Simulation summary

PET-OMat-S (machine-learned potential) gives MnFe$_{2}$Co (Cmmm, No. 65) (+4.5% biaxial strain in the (100) plane) a strain energy of 30.62 meV per atom and a mean in-plane stress (negative in compression) of 9.247 GPa. DFT-PBE predicts that MgZnO2 (Pmn21) (-2.4% uniaxial strain along [001]) has a strain energy of 2.440 meV per atom and an applied uniaxial stress (σ > 0 for tension) of -2.579 GPa. DFT-PBEsol gives a sheet of H4MgCdO4 (+2% biaxial strain in its plane) a strain energy of 3.121 meV per atom and a mean in-plane 2D stress (positive = tensile) of 1.498 N/m. r2SCAN+D3(BJ) gives titanium(III) oxychloride (TiOCl) (Pmmn, No. 59) (+3% biaxial strain in the (001) plane) (remark: doubtful) a strain energy of 19.54 meV per atom and a mean in-plane stress (negative in compression) of 5.185 GPa. DFT (LDA) predicts that Al$_{2}$NP (R3m, No. 160) (-2.4% biaxial strain in the (0001) plane) has a strain energy of 12.90 meV per atom and a mean in-plane stress (negative in compression) of -5.136 GPa. DFT-PBE gives Mg$_{2}$ZnO$_{3}$ (Immm, No. 71) (-1% biaxial strain in the (010) plane) a strain energy of 1.843 meV per atom and a mean in-plane stress (negative in compression) of -2.869 GPa. PET-OMat-S (machine-learned potential) gives CaHoPd$_{2}$ (Fm$\bar{3}$m, No. 225) (+3% biaxial strain in the (001) plane, other dimensions held) (remark: not the ground state) a strain energy of 18.74 meV per atom and a mean in-plane stress (negative in compression) of 4.369 GPa. DFT-PBEsol gives Ti$_{2}$GeO$_{6}$ (C222, No. 21) (+2.4% uniaxial strain along [100]) a strain energy of 1.655 meV per atom and an applied uniaxial stress (σ > 0 for tension) of 1.269 GPa. GFN1-xTB (tight binding) predicts that Ti$_{4}$C$_{3}$N (Pm$\bar{3}$m, No. 221) (-1.6% biaxial strain in the (001) plane) has a strain energy of 7.584 meV per atom and a mean in-plane stress (negative in compression) of -8.465 GPa. Stillinger-Weber (force field) gives Cd$_{2}$Zn$_{2}$S$_{3}$Se (P3m1, No. 156) (-1.5% biaxial strain in the (0001) plane) a strain energy of 4.687 meV per atom and a mean in-plane stress (negative in compression) of -2.196 GPa. rigid-ion Morse (force field) predicts that Ge3SiO8 (P2/m) (+1.6% uniaxial strain along [001], other dimensions held) has a strain energy of 3.199 meV per atom and an applied uniaxial stress (σ > 0 for tension) of 6.829 GPa. PET-OMAD-S (machine-learned potential) predicts that Au$_{2}$InSnSb$_{2}$ (R3m, No. 160) (-0.75% uniaxial strain along [0001]) has a strain energy of 0.591 meV per atom and an applied uniaxial stress (σ > 0 for tension) of -0.157 GPa. DFT-PBE gives GeCSe$_{4}$ (Cc, No. 9) (+1.12% shear strain between [100] and [010]) a strain energy of 0.151 meV per atom and a stress in shear of 0.156 GPa. DFT-r2SCAN gives ordered Sn$_{0.125}$Si$_{0.375}$Ge$_{0.5}$ (Pmm2, No. 25) (+2% biaxial strain in the (001) plane) a strain energy of 7.698 meV per atom and a mean in-plane stress (negative in compression) of 2.653 GPa. PET-MAD-S 1.6 (machine-learned potential) predicts that ordered InTe$_{0.5}$S$_{0.5}$ (Ima2, No. 46) (+2.4% biaxial strain in the (001) plane) has a strain energy of 4.389 meV per atom and a mean in-plane stress (negative in compression) of 0.956 GPa. DFT-PBE gives zirconium dioxide (ZrO$_{2}$) (P4$_{2}$/nmc, No. 137) (+3% shear strain between [001] and [100]) a strain energy of 0.368 meV per atom and a stress in shear of 0.343 GPa. optB88-vdW gives δ′-dititanium nitride (I4$_{1}$/amd, No. 141) (-1.5% biaxial strain in the (001) plane) (remark: doubtful: it includes the strain energy of another functional's geometry) a strain energy of 22.11 meV per atom. DFT-PBEsol predicts that galena (PbS) (Fm-3m) (+0.75% uniaxial strain along [001]) has a strain energy of 0.639 meV per atom and an applied uniaxial stress (σ > 0 for tension) of 1.045 GPa. GFN1-xTB (tight binding) predicts that HfTi3O8 (C2/m) (+1.5% biaxial strain in the (100) plane) has a strain energy of 3.257 meV per atom and a mean in-plane stress (negative in compression) of 3.584 GPa. SCAN gives magnesium arsenide (Mg$_{3}$As$_{2}$) (Pn$\bar{3}$m, No. 224) (+2.4% biaxial strain in the (001) plane, other dimensions held) a strain energy of 10.30 meV per atom and a mean in-plane stress (negative in compression) of 2.900 GPa. PET-MAD-S 1.6 (machine-learned potential) predicts that wurtzite AlN (P63mc) (+2% uniaxial strain along [11-20]) has a strain energy of 4.219 meV per atom and an applied uniaxial stress (σ > 0 for tension) of 6.337 GPa. r2SCAN+D3(BJ) gives zinc telluride (ZnTe) (-1% biaxial strain in the (001) plane) a strain energy of 1.407 meV per atom and a mean in-plane stress (negative in compression) of -0.746 GPa. MEAM (force field) predicts that MnCoNi$_{2}$ (Pmmm, No. 47) (+1% uniaxial strain along [100], other dimensions held) has a strain energy of 1.014 meV per atom and an applied uniaxial stress (σ > 0 for tension) of 2.827 GPa. MACE-MPA-0 (machine-learned potential) predicts that Ag2TaNbO6 (R3) (+2% biaxial strain in the (0001) plane) has a strain energy of 6.629 meV per atom and a mean in-plane stress (negative in compression) of 3.998 GPa. RPBE predicts that stannite-type CZTS (+1.6% biaxial strain in the (100) plane) has a strain energy of 2.414 meV per atom and a mean in-plane stress (negative in compression) of 1.071 GPa. MACE-MPA-0 (machine-learned potential) predicts that LaYAl$_{2}$O$_{6}$ (Imm2, No. 44) (+1.5% biaxial strain in the (001) plane, other dimensions held) has a strain energy of 6.440 meV per atom and a mean in-plane stress (negative in compression) of 6.117 GPa. DFT (LDA) predicts that ordered InP$_{0.5}$As$_{0.5}$ (P$\bar{4}$m2, No. 115) (+1.6% biaxial strain in the (110) plane, other dimensions held) has a strain energy of 5.415 meV per atom and a mean in-plane stress (negative in compression) of 2.053 GPa. DFT (LDA) predicts that NbAs (I41md) (+2% biaxial strain in the (110) plane) has a strain energy of 16.71 meV per atom and a mean in-plane stress (negative in compression) of 7.522 GPa. DFT-PBE gives bismuth-IV (+3.6% shear strain between [010] and [100]) a strain energy of 2.117 meV per atom and a stress in shear of 0.539 GPa. DFT-PBE gives BaSr2Ti2SnO9 (P3m1) (+3% biaxial strain in the (11-20) plane, other dimensions held) a strain energy of 18.63 meV per atom and a mean in-plane stress (negative in compression) of 6.938 GPa. PET-OMat-S (machine-learned potential) predicts that Pb$_{3}$Ge$_{2}$Te$_{5}$ (R$\bar{3}$m, No. 166) (-2% biaxial strain in the (10-10) plane) has a strain energy of 5.473 meV per atom and a mean in-plane stress (negative in compression) of -1.360 GPa. DFT-r2SCAN gives GaSe (I4/mcm) (-2.4% uniaxial strain along [110]) a strain energy of 2.315 meV per atom and an applied uniaxial stress (σ > 0 for tension) of -1.189 GPa.